{"compound": "bare Ge(100) in the p(2×2) buckled-dimer reconstruction", "system": "C atom (in C9H17N2Zr; bonded to 3 H and N; one of 4 alike) of the adsorbed product of the step ZrCp(NMe2)3 → Zr(C5H5)(NMe2)2* + NMe2*, coverage = 0.78/nm2", "method": "r2SCAN ΔSCF on r2SCAN+rVV10 geometries", "remark": "its lab check passed, but had no case like this; the product may have lower forms", "C 1s core ionization energy (relative to the vacuum level of the surface with no adsorbate, calibrated using one experimental peak) [eV]": 290.62}
{"compound": "hydroxylated monoclinic HfO2(001), with 7.6 bridging OH per nm²", "system": "band of the bend of OH bonded to two Hf (the highest in wavenumber of 3 such; 3 modes per cell) at the reacting site before the step O-H* + MoO2Cl2 → O-MoO2Cl* + HCl, 1.1 nm² cell", "method": "DFT (PBEsol)", "remark": "not checked against measurements; rough, from few k-points", "absolute IR intensity A per cell (E ∥ surface, both directions summed) [km/mol]": 520}
{"compound": "diamond cubic Si", "space_group": "Fd-3m", "system": "Au on Si's site next to Se on Si's site, charge +1, spin 1, about C3v symmetry, nucleus: Si with 4 Si at 2.34 to 2.36 Å, 3.86 Å from the atom with the most spin, mean of 6 alike", "method": "PBEsol on HSE06 geometries", "remark": "the ground state is unsure; the isotropic part lacks core polarization", "²⁹Si Fermi contact term [MHz]": -7.57, "anisotropic HF interaction constant b for ²⁹Si (defined by A∥ = a + 2b) [MHz]": -2.01}
{"compound": "diffusion of the pair of substitutional Mg and a vacancy on Ni sites along the (110) twin boundary in MnP-type NiSi", "method": "DFT (PBEsol)", "remark": "not checked against measurements; the defect's lowest form includes an antisite, and might come apart", "ΔE_seg (reference: same defect in bulk NiSi, negative = segregation favored) [eV]": -1.48}
{"compound": "homogeneous gas-phase protolytic reaction between PtCl2(CO)2 and H2O2 producing Pt(OOH)Cl(CO)2 and HCl", "method": "ωB97X-D3(BJ)", "internuclear separation of the reacting Pt–Cl bond in the first reactant [angstrom]": 2.28, "Mayer's bond order for the reacting platinum-chlorine bond in the first-listed reactant": 0.81, "Hirshfeld partial charge on the Pt atom of the first reactant [e]": 0.33, "length of the reacting H–O bond in the second reactant [angstrom]": 0.97, "Mayer bond index for the H-O bond that reacts in the second reactant": 0.98}
{"compound": "formation of CH2OH* and H* from CH3OH* on the Rh(211) slab with EtCp preadsorbed at a surface density of 1.7 nm⁻²", "system": "cell cross-section 1.78 nm^2", "method": "harmonic transition-state theory on r2SCAN+rVV10//rev-vdW-DF2", "remark": "the same calculation in rev-vdW-DF2 missed its lab check on clean surfaces' barriers; the slab's lower magnetic state isn't used", "200 °C forward rate constant, log10(k/s⁻¹)": 8.0, "300 °C forward rate constant, log10(k/s⁻¹)": 8.6, "400 °C forward rate constant, log10(k/s⁻¹)": 9.1, "log10 of the reverse rate constant in s⁻¹ at 300 °C, per site at unit coverages": 5.3}
{"compound": "Ru(cod)(CO)2 + CH4 → RuH(CH3)(cod)(CO)2 (gas phase, oxidative addition)", "system": "cod: 1,5-cyclooctadiene", "method": "transition-state theory with Eckart tunneling on PBE0-D3(BJ)//ωB97X-D3(BJ)", "remark": "the same calculation in ωB97M-V missed its lab check on rates; may be far slower at low pressure", "base-10 logarithm of the limiting high-pressure rate constant k_∞ in cm³ molecule⁻¹ s⁻¹ at 100 °C": -22.5, "base-10 logarithm of the limiting high-pressure rate constant k_∞ in cm³ molecule⁻¹ s⁻¹ at 200 °C": -20.6, "base-10 logarithm of the limiting high-pressure rate constant k_∞ in cm³ molecule⁻¹ s⁻¹ at 300 °C": -19.4, "base-10 logarithm of the limiting high-pressure rate constant k_∞ in cm³ molecule⁻¹ s⁻¹ at 400 °C": -18.4}
{"compound": "Nb/Re(0001) (single adatom)", "method": "RPBE", "remark": "the same calculation in r2SCAN+rVV10 missed its lab check on metal adatoms", "adsorption energy relative to the free atom (negative = bound) [eV]": -5.730}
{"compound": "gas-phase reaction TaCl5(PH3) → TaCl5 + PH3", "method": "a collision-limit estimate on CCSD(T)//PBE0-D3(BJ)", "remark": "not checked against measurements", "log10 of an upper bound on the high-pressure rate constant in s⁻¹ at 200 °C": 10.3, "log10 of an upper bound on the high-pressure rate constant in s⁻¹ at 300 °C": 11.5, "log10 of an upper bound on the high-pressure rate constant in s⁻¹ at 400 °C": 12.2}
{"compound": "amorphous 10:1:1 indium-gallium-zinc oxide", "system": "In atom (bonded to 6 O at 2.07 to 2.48 Å) (the lower in coupling of 2 such), non-defective cell, melt-quench realization 6", "method": "DFT (r2SCAN)", "remark": "such values missed their lab check, which had only other elements; a learned potential made the glass", "¹¹⁵In quadrupolar coupling constant C_Q [MHz]": 167, "asymmetry parameter of the nuclear quadrupole interaction": 0.32}
{"compound": "elementary step Si3H8(ads) + Cl(ads) → SiH3SiH2SiH2(ads) + HCl(ads) on C54-TiSi2(131) (Si/Ti termination, axes a < b < c)", "method": "rev-vdW-DF2", "remark": "close to its periodic image, so may depend on the cell's size; a reactant or product has no intact minimum", "silicon-hydrogen distance in the activated complex (bond being broken) [angstrom]": 2.33, "d_TS(H-Cl), forming bond [angstrom]": 1.52, "magnitude of the TS imaginary frequency with the slab atoms held fixed [cm⁻¹]": 520, "net Bader charge of the adsorbate at the transition state [e]": -1.54, "zero-point vibrational energy correction to the forward reaction barrier [eV]": -0.09}
{"compound": "α-cristobalite SiO2(101) with 4.9 single silanols per nm²", "system": "reaction O-Zr(NEtMe)(OH)2* + H2O → O-Zr(OH)3* + HNEtMe (co-reactant's ligand exchange; following O-H* + Zr(NEtMe)4 → O-Zr(NEtMe)3* + HNEtMe and then O-Zr(NEtMe)3* + H2O → O-Zr(NEtMe)2(OH)* + HNEtMe and then O-Zr(NEtMe)2(OH)* + H2O → O-Zr(NEtMe)(OH)2* + HNEtMe; the grafted Zr is bonded to one O and one OH of the surface), 1.63 nm² cell", "method": "r2SCAN+rVV10", "remark": "charges from the smooth valence density", "QTAIM charge on the reacting Zr atom at the transition state [e]": 2.65, "QTAIM charge on the reacting N atom at the transition state [e]": -1.29, "QTAIM charge on the reacting O atom at the transition state [e]": -1.32, "QTAIM charge on the reacting H atom at the transition state [e]": 0.60}
{"compound": "one extra Ag atom in amorphous SiC:H containing 42% H", "system": "charge state +1, averaged over cells", "method": "r2SCAN+rVV10 on r2SCAN geometries", "remark": "not checked against measurements; the glass is a bond-switching model", "migration barrier over 10 Å from the lowest-energy site [eV]": 0.79}
{"compound": "abstraction MoO2F2(g) + SiCl3(g) → MoO2F(g) + SiCl3F(g)", "method": "transition-state theory with Eckart tunneling on r2SCAN-D4//ωB97X-D3(BJ)", "remark": "not checked against measurements; overstated, as the saddle lies below the reactants", "base-10 logarithm of the limiting high-pressure rate constant k_∞ in cm³ molecule⁻¹ s⁻¹ at 100 °C": -16.0, "base-10 logarithm of the limiting high-pressure rate constant k_∞ in cm³ molecule⁻¹ s⁻¹ at 200 °C": -15.8, "base-10 logarithm of the limiting high-pressure rate constant k_∞ in cm³ molecule⁻¹ s⁻¹ at 300 °C": -15.7, "base-10 logarithm of the limiting high-pressure rate constant k_∞ in cm³ molecule⁻¹ s⁻¹ at 400 °C": -15.6}
{"compound": "reaction SiH3N(CH3)2* → SiH2N(CH3)2* + H* on Ru/Si-terminated CsCl-type RuSi(110) with 4.1 N(CH3)2 per nm² preadsorbed", "system": "cell cross-section 0.97 nm^2", "method": "rev-vdW-DF2", "remark": "the surface itself rearranges; the layer rearranges into a higher form than its reference, and a lower one may exist; an earlier saddle may be higher", "silicon-hydrogen distance in the activated complex (bond being broken) [angstrom]": 2.61, "magnitude of the TS imaginary frequency with the slab atoms held fixed [cm⁻¹]": 372, "net Bader charge of the adsorbate at the transition state [e]": -0.02, "zero-point vibrational energy correction to the forward reaction barrier [eV]": -0.02}
{"compound": "bare W(110)", "system": "one impact of a neutral 5 eV F atom, incident along the normal, on a line that passes 0.87 Å from W at the top and 0.84 Å from W 2.1 Å below the top, slab at 0 K, depths below the host's highest atom, negative above it", "method": "r2SCAN molecular dynamics", "remark": "one trajectory, not a mean", "distance from the impinging particle to its closest neighbor after 39 fs of simulation time [angstrom]": 2.04, "distance from the impinging particle to its closest neighbor after 46 fs of simulation time [angstrom]": 2.25, "distance from the impinging particle to its closest neighbor after 75.8 fs of simulation time [angstrom]": 2.30, "distance from the impinging particle to its closest neighbor after 106.2 fs of simulation time [angstrom]": 2.25, "distance from the impinging particle to its closest neighbor after 138.7 fs of simulation time [angstrom]": 1.83, "distance from the impinging particle to its closest neighbor after 177.8 fs of simulation time [angstrom]": 4.09}
{"compound": "zircon-type O4SiZr", "system": "oxygen divacancy (V_O–V_O), charge +1, spin 1/2, about C2v symmetry, nucleus: Zr with 6 O at 2.11 to 2.23 Å, 2.95 Å from the atom with the most spin", "method": "DD-PBE0 on HSE06 geometries", "remark": "not checked against measurements", "e²qQ/h (⁹¹Zr) [MHz]": -40.0}
{"compound": "hydroxyl-covered anatase TiO2(001) with a terminal OH density of 4.7 × 10¹⁴ cm⁻²", "system": "O atom (in C4H13N2OTi; bonded to H and Ti; donating an H bond to O) of the adsorbed product of the step O-Ti(NMe2)3* + OH → O-Ti(NMe2)2(OH)* + NMe2 (earlier: Ti(NMe2)4 binds at O-H and loses NMe2 as HNMe2), coverage = 0.78/nm2", "method": "r2SCAN ΔSCF on r2SCAN+rVV10 geometries", "remark": "its lab check passed, but had no case like this; the real surface's full reconstruction is left out; the product may have lower forms", "O 1s core ionization energy (relative to the vacuum level of the surface with no adsorbate, calibrated using one experimental peak) [eV]": 536.19, "ΔE_B(O 1s) relative to the substrate line [eV]": 0.54, "initial-state contribution to the substrate-referenced oxygen 1s binding-energy shift [eV]": -0.85, "final-state contribution to the O 1s core-level shift relative to the substrate peak [eV]": 1.39}
{"compound": "amorphous In-Zn oxide (In:Zn = 2:1)", "system": "O atom (neighbours In at 2.09 Å (which has 5 O), In at 2.16 Å (5 O), In at 2.23 Å (5 O), In at 2.25 Å (6 O); 2.48 Å from the defect) at an O vacancy holding one H (charge +1; as H on metal; the missing O was bonded to 3 In and 1 Zn; nearest metals Zn at 2.0 Å, In at 2.1 Å, In at 2.2 Å, In at 2.8 Å and In at 3.5 Å)", "method": "LAK ΔSCF on r2SCAN geometries", "remark": "not checked against measurements; a learned potential made the glass; without the cell's charged background, about 0.2 eV higher per unit of positive charge", "O 1s core-level shift (CLS) from the mean O binding energy in the pristine film [eV]": 0.59}
{"compound": "nickel cluster (n = 6) on a bare TiC(100) substrate", "system": "most favorable adsorption geometry found, cluster unreacted with the surface", "method": "r2SCAN+rVV10", "remark": "this method missed its lab check; the program warned about an electronic state", "E_detach (one atom to an isolated adatom) [eV]": 0.85}
{"compound": "amorphous ternary oxide containing gallium and zinc in a mole ratio of 2 to 1", "system": "Ga atom (bonded to 4 O at 1.78 to 1.92 Å), non-defective cell, melt-quench realization 4", "method": "DFT (r2SCAN)", "remark": "such values missed their lab check; a learned potential made the glass", "NQCC C_Q for Ga-71 [MHz]": 18.2, "asymmetry parameter of the nuclear quadrupole interaction": 0.69}
{"compound": "amorphous Ga-Zn oxide (Ga:Zn = 5:1)", "system": "O atom (bonded to 3 Ga; 3.92 Å from the defect) at an O vacancy (charge +2; the missing O was bonded to 3 Ga; nearest metals Ga at 1.9 Å, Ga at 2.6 Å, Ga at 2.8 Å, Ga at 3.0 Å and Ga at 3.0 Å)", "method": "DFT (r2SCAN)", "remark": "such values missed their lab check; a learned potential made the glass; includes a lasting rearrangement of the glass", "¹⁷O quadrupolar coupling constant C_Q [MHz]": 5.05, "asymmetry parameter of the nuclear quadrupole interaction": 0.67}
{"compound": "amorphous 2:1:2 indium-gallium-zinc oxide", "system": "O atom (bonded to 3 In; 3.94 Å from the defect) at interstitial H (charge +1; as a hydroxyl; nearest metals Zn at 2.5 Å, In at 2.7 Å, Zn at 2.7 Å, In at 2.8 Å and In at 3.5 Å)", "method": "LAK on r2SCAN geometries", "remark": "such values missed their lab check; a learned potential made the glass; includes a lasting rearrangement of the glass; the sign means little, as η is near 1", "¹⁷O quadrupolar coupling constant C_Q [MHz]": -2.64}
{"compound": "amorphous In-Ga oxide (In:Ga = 1:5)", "system": "O atom (bonded to 4 Ga; 3.03 Å from the defect) at an O vacancy (charge 0; the missing O was bonded to 3 Ga; nearest metals Ga at 1.4 Å, Ga at 1.7 Å, Ga at 2.8 Å, Ga at 3.1 Å and Ga at 3.3 Å)", "method": "DFT (r2SCAN)", "remark": "not checked against measurements; a learned potential made the glass; includes a lasting rearrangement of the glass; with the core hole its sign may differ", "O 1s binding energy shift in the initial-state approximation, relative to the O mean in the pristine film [eV]": 0.77, "initial-state O 1s core-level shift (CLS) from the same atom's binding energy in the pristine structure [eV]": -0.11}
{"compound": "amorphous InGaZnO4 (a-InGaZnO4)", "system": "O atom (of a hydroxyl; neighbours Ga at 1.88 Å (which has 4 O), In at 2.23 Å (6 O); H at 0.992 Å; 0.99 Å from the defect) at interstitial H (charge +1; as a hydroxyl; nearest metals Ga at 2.5 Å, Ga at 2.5 Å, In at 2.8 Å, In at 2.8 Å and Ga at 3.2 Å)", "method": "DFT (r2SCAN)", "remark": "not checked against measurements; a learned potential made the glass; includes a lasting rearrangement of the glass; without the cell's charged background, about 0.2 eV higher per unit of positive charge; with the core hole its sign may differ", "O 1s binding energy shift in the initial-state approximation, relative to the O mean in the pristine film [eV]": 0.02, "initial-state O 1s core-level shift (CLS) from the same atom's binding energy in the pristine structure [eV]": 0.59}
{"compound": "hexagonal La2O3", "space_group": "P-3m1", "system": "Fe substituting for La (Fe_La), μ_tot(q = -1) = 4 μB, μ_tot(q = -2) = 3 μB", "method": "DD-r2SCAN", "remark": "it has rearranged away from the named sites; one vibration describes it poorly; the host also self-traps holes; such values missed their lab check", "FWHM at 0 K of the luminescence from hole capture by a centre of charge -2 [eV]": 0.37}
{"compound": "OsSi", "space_group": "Pm-3m", "method": "PBEsol on rescaled r2SCAN geometries", "remark": "not checked against measurements", "ballistic conductance per cross-sectional area of the bulk crystal for [001] transport at 300 K [×10¹⁵ S/m²]": 0.445}
{"compound": "SiMe3(OMe) adsorbed on bare monoclinic ZrO2(-111)", "system": "coverage 0.75 per nm², reacted: split into SiC3H9 (on O) and CH3O (on Zr), 1 Si-O bond opened", "method": "RPBE-D3//r2SCAN+rVV10", "remark": "not checked against measurements; other products may be lower", "reactive adsorption energy E_ads vs. gas-phase adsorbate (more negative = stronger binding) [eV]": -1.80}
{"compound": "bare (0001)-oriented β-Si3N4 surface", "system": "band of the rock of CH3 bonded to Si (the highest in wavenumber of 3 such; one mode per cell) at the reacting site after the step SiMe3(NMe2) → SiMe3* + NMe2*, supercell cross-section 1.5 nm²", "method": "r2SCAN+rVV10", "remark": "such values missed their lab check in r2SCAN+rVV10; the product may have lower forms", "harm. freq. [cm⁻¹]": 880}
{"compound": "a Si vacancy near the interface of SiO2 on 4H-SiC(1-100)", "system": "5.6 Å into the 4H-SiC from interface 2, at a site bonded to 4 C", "method": "hybrid DFT (HSE06)", "remark": "one site in one model; the defect moves or rebonds away from this site; this method missed its lab check", "E_vert(+2 → +1) − E_V in 4H-SiC [eV]": 1.64, "structural relaxation energy after vertical charging, q = +2 to q = +1 [eV]": 0.36, "E_vert(+1 → +2) − E_V in 4H-SiC [eV]": 0.91, "structural relaxation energy after vertical charging, q = +1 to q = +2 [eV]": 0.37, "configuration coordinate displacement ΔQ for the +2/+1 transition [amu^½ Å]": 0.8}
{"compound": "amorphous 1:1:2 indium-gallium-zinc oxide", "system": "O atom (neighbours Ga at 1.85 Å (which has 4 O), Zn at 1.90 Å (4 O), Ga at 1.93 Å (3 O); 3.07 Å from the defect) at an O vacancy (charge 0; the missing O was bonded to 1 Ga and 2 Zn; nearest metals Zn at 1.6 Å, Ga at 1.6 Å, Zn at 2.1 Å, Zn at 3.3 Å and Ga at 3.3 Å)", "method": "r2SCAN with a full core hole", "remark": "such values missed their lab check; a learned potential made the glass; includes a lasting rearrangement of the glass", "ΔE_onset (O K-edge XAS, relative to the same atom without the defect) [eV]": -0.46, "O K-edge NEXAFS centroid shift referenced to the same atom without the defect [eV]": 0.06}
{"compound": "reaction HF* → F* + H* on Al-terminated Al3Ti(110) precovered with 15.0 F per nm²", "system": "cell cross-section 1.4 nm^2", "method": "r2SCAN+rVV10//rev-vdW-DF2", "remark": "not checked against measurements; the surface itself rearranges; the layer rearranges into a lower form than its reference; the layer rearranges into a higher form than its reference, and a lower one may exist; an adsorbed state may be short-lived; the layer has a lower arrangement that the search missed; may include a further rebuilding of the surface", "energy of reaction with all species adsorbed separately [eV]": -1.81}